| crystal | space group | case | method | result |
|---|---|---|---|---|
| Sc<sub>3</sub>Ge<sub>7</sub> | Cmmm, No. 65 | - | isotropic Eliashberg theory in r2SCAN | superconducting temperature by isotropic Eliashberg theory 1.4 K |
| In<sub>4</sub>Au<sub>3</sub>K | C2/m, No. 12 | spin-orbit: if heavy | Eliashberg theory (on r2SCAN's linear response, with PBEsol's spin-orbit correction) | superconducting temperature by isotropic Eliashberg theory 1.6 K; superconducting temperature by anisotropic Eliashberg theory in r2SCAN, with any correction for spin-orbit coupling 1.7 K; electron-phonon coupling λ 0.79; logarithmic mean energy of the phonons that couple in r2SCAN, with any correction for spin-orbit coupling 4.5 meV; Sommerfeld coefficient γ in r2SCAN, with any correction for spin-orbit coupling 11.94 mJ/(mol K²); London penetration depth without defects in r2SCAN, with any correction for spin-orbit coupling 50 nm |
| Ru<sub>3</sub>Zr<sub>2</sub>Y | P4/mmm, No. 123 | - | isotropic Eliashberg theory in r2SCAN | superconducting temperature by isotropic Eliashberg theory 0.0 K |
| Y2Ir2Si | C2/m | spin-orbit: if heavy | Eliashberg theory (on r2SCAN's linear response, with PBEsol's spin-orbit correction) | superconducting temperature by isotropic Eliashberg theory 0.5 K; superconducting temperature by anisotropic Eliashberg theory in r2SCAN, with any correction for spin-orbit coupling 0.5 K; electron-phonon coupling λ 0.44; logarithmic mean energy of the phonons that couple in r2SCAN, with any correction for spin-orbit coupling 13.0 meV; Sommerfeld coefficient γ in r2SCAN, with any correction for spin-orbit coupling 8.88 mJ/(mol K²); London penetration depth without defects in r2SCAN, with any correction for spin-orbit coupling 93 nm |